Calculated properties

With r²SCAN, we obtain for Zr4Ir3Pd in Pm an absorption cross section per particle volume (C_abs/V) for a small sphere immersed in water, 400 to 700 nm of 11 μm²/μm³ and an absorption cross section per particle volume (C_abs/V) for a small sphere immersed in water, 700 to 1350 nm of 5.4 μm²/μm³.
Calculations on tetragonal Ca1 Hf1 Pd2 in P4/mmm with r²SCAN yield a density of states at the Fermi level with spin-orbit coupling of 0.57 per eV per atom.